Calculated properties

AgSi2AsP2 [Cc, no. 9] was studied in HSE06, where its computed band-gap energy equals 1.01 eV.
MnFe4Co4Ni [P4mm, no. 99] (on the lattice of MnFe4Pt4Ni) was studied in PBEsol, where its computed band-gap energy equals 0.00 eV.
Within PBEsol, LaTiNi2Ge2 [P-3m1, no. 164] is found to have an E_f of -0.79 eV/atom.
chromium diarsenide (CrAs2) [Cmc21, no. 36] was studied in r²SCAN, where its total-energy difference E − E_C2/m equals 28.22 meV atom⁻¹.
Within PBEsol, Ba5Bi2OSe [P4/mmm] is found to have an elastic modulus C33 of 66.60 GPa, an elastic modulus C44 of 16.15 GPa, a Poisson's ratio (Voigt–Reuss–Hill average) of 0.262, an aggregate compressional wave velocity V_P of 3.232 km/s, a polycrystalline shear wave velocity of 1.836 km/s and a Debye temperature from elastic constants of 183.1 K.
Zr2Co2Sn [P4/mbm, no. 127] was studied in PBEsol, where its volume equals 16.4 Å³/atom.
Within TASK, ordered Sr0.5Ca0.5F2 [P4/mmm, no. 123] is found to have a computed band-gap energy of 10.24 eV.
Within PET-MAD-S 1.6 (machine-learned potential), CdSnBe2Te4 [C2, no. 5] is found to have an E_f of -0.32 eV/atom.
C5H8F4N2O [C2/c, no. 15] (at 0.5 GPa) was studied in rVV10 (remark: without LO-TO splitting), where its highest-frequency Γ mode without LO–TO splitting equals 3046 cm^-1.
Within PET-MAD-S 1.6 (machine-learned potential), Na2SrSnSe4 [I-42m, no. 121] is found to have a lowest zone-centre optic mode frequency (negative when imaginary) of 32.64 cm^-1.
Within rev-vdW-DF2, ZrPt4S7Se3 [P3m1, no. 156] (+1.6% biaxial strain in the (0001) plane) is found to have a DOS near E_F (about ±0.4 eV) of 0.175 states/eV per atom, an energy relative to the unstrained structure of 5.859 meV atom⁻¹ and a mean in-plane stress (negative in compression) of 3.009 GPa.
TiCo5 [Cm, no. 8] (-0.75% biaxial strain in the (010) plane) was studied in PBEsol, where its DOS near E_F (about ±0.2 eV) equals 0.978 states/eV per atom, its spin polarisation in the vicinity of the Fermi level equals -29.27 %, its maximum spin magnetic moment on a single atom equals 1.259 Bohr magnetons, its energy relative to the unstrained structure equals 1.168 meV atom⁻¹ and its mean in-plane stress (negative in compression) equals -2.267 GPa.
Ru3Pt2NiAl2 [P4/mmm, no. 123] (+3.6% shear strain between [001] and [110]) was studied in PBEsol, where its computed band-gap energy equals 0.00 eV.
Within MACE-MPA-0 (machine-learned potential), Ni3Pd3Ga2 [Pmmm] is found to have a lowest zone-centre optic mode frequency (negative when imaginary) of 85.47 cm^-1.
Within PBEsol, ZrNb2N [P4/nmm, no. 129] is found to have a DOS near E_F (about ±0.2 eV) of 0.740 states/eV per atom, a polycrystalline shear modulus in the Voigt-Reuss-Hill approximation of 72.18 GPa, a Hill-averaged Young's modulus of 193.8 GPa, an elastic modulus C11 of 294.1 GPa, an elastic modulus C12 of 161.5 GPa and an elastic modulus C13 of 149.2 GPa.
SrNi2P2 [I4/mmm] (-1.2% biaxial strain in the (110) plane) was studied in SevenNet-l3i5 (machine-learned potential), where its volume equals 16.7 Å³/atom.